{"formula": "bare Cu(111)", "case": "reaction Hf(MeCp)2Me2 → Hf(MeCp)2Me* + Me* (Hf(MeCp)2Me2 = dimethylbis(methylcyclopentadienyl)hafnium), 1.48 nm² cell, gas at 10 Pa", "xc": "transition-state theory on optB88-vdW//r2SCAN+rVV10", "remark": "r2SCAN+rVV10 missed its lab check on sticking probabilities; the product can fall back, so it assumes a further step that takes 1 s", "log10 of the site-normalised net rate (s⁻¹) at 150 °C, parallel reactions not considered": -5.8, "log10 of the site-normalised net rate (s⁻¹) at 250 °C, parallel reactions not considered": -7.4, "log10 of the site-normalised net rate (s⁻¹) at 350 °C, parallel reactions not considered": -8.4, "log10 of the site-normalised net rate (s⁻¹) at 450 °C, parallel reactions not considered": -9.2}
{"formula": "amorphous HfO2 with a surface F density of 6.7 nm⁻²", "case": "reaction F* + MoO2Cl2 → MoO2FCl2* (bound by one of its O in the place of that F), surface cell area 1.19 nm², p = 10 Pa", "xc": "transition-state theory on r2SCAN+rVV10", "remark": "this method missed its lab check on sticking probabilities; a lower path may exist; includes a rearrangement of the surface; one patch of a glass that a learned potential made; the product can fall back, so it assumes a further step that takes 1 s; the slab has a lower form; with estimated vibrations", "log10 of the site-normalised net rate (s⁻¹) at 150 °C, parallel reactions not considered": -5.1, "log10 of the site-normalised net rate (s⁻¹) at 250 °C, parallel reactions not considered": -4.5, "log10 of the site-normalised net rate (s⁻¹) at 350 °C, parallel reactions not considered": -5.8, "log10 of the site-normalised net rate (s⁻¹) at 450 °C, parallel reactions not considered": -6.8}
{"formula": "a-SiO2 (4.1 OH/nm²)", "case": "reaction O-H* + TiI4 → O-TiI3* + HI at a full inhibitor layer of (dimethylamino)trimethylsilane (bound by SiMe3(NMe2) + H* → SiC3H9* + C2H7N; 2.8 per nm²), less one molecule per cell,, surface cell area 1.45 nm², p = 10 Pa", "xc": "transition-state theory on optB88-vdW//r2SCAN+rVV10", "remark": "not checked against measurements; one patch of a glass that a learned potential made; the slab has a lower form; with estimated vibrations", "log10 of the site-normalised net rate (s⁻¹) at 250 °C, parallel reactions not considered": -1.8, "log10 of the site-normalised net rate (s⁻¹) at 400 °C, parallel reactions not considered": -1.6, "log10 of the site-normalised net rate (s⁻¹) at 550 °C, parallel reactions not considered": -1.4}
{"formula": "TiN(100) (clean surface)", "case": "reaction Y(MeCp)3 → C18H20Y* + H* (by C-H scission, on the surface's metal atoms; Y(MeCp)3 = tris(methylcyclopentadienyl)yttrium) at a full inhibitor layer of aniline (bound by aniline → C6H6N* + ½ H2; 4.5 per nm²), surface cell area 1.78 nm², p = 10 Pa", "xc": "transition-state theory on r2SCAN+rVV10", "remark": "not checked against measurements; a higher saddle may lie on the way; a product has no bond to the surface, and might desorb; assumes that the H is carried off; from a constrained structure, not a true saddle; other bonds change too; with estimated vibrations", "log10 of the site-normalised net rate (s⁻¹) at 150 °C, parallel reactions not considered": -32.0, "log10 of the site-normalised net rate (s⁻¹) at 250 °C, parallel reactions not considered": -26.1, "log10 of the site-normalised net rate (s⁻¹) at 350 °C, parallel reactions not considered": -22.0}
{"formula": "bare W(110) surface", "case": "reaction Mo(NtBu)2(NMe2)2 → Mo(NtBu)(NMe2)2* + NtBu* (Mo(NtBu)2(NMe2)2 = bis(tert-butylimido)bis(dimethylamido)molybdenum) at a full inhibitor layer of butanethiol (bound by BuSH → C4H9S* + ½ H2; 6.1 per nm²), surface cell area 1.48 nm², p = 10 Pa", "xc": "transition-state theory on r2SCAN+rVV10", "remark": "not checked against measurements; a surface atom is drawn up, over an unknown barrier; from a constrained structure, not a true saddle; the final products' energy is unknown; the top may be a constrained point on the way into the layer; with estimated vibrations", "log10 of the site-normalised net rate (s⁻¹) at 150 °C, parallel reactions not considered": -114.5, "log10 of the site-normalised net rate (s⁻¹) at 250 °C, parallel reactions not considered": -93.9, "log10 of the site-normalised net rate (s⁻¹) at 350 °C, parallel reactions not considered": -79.9}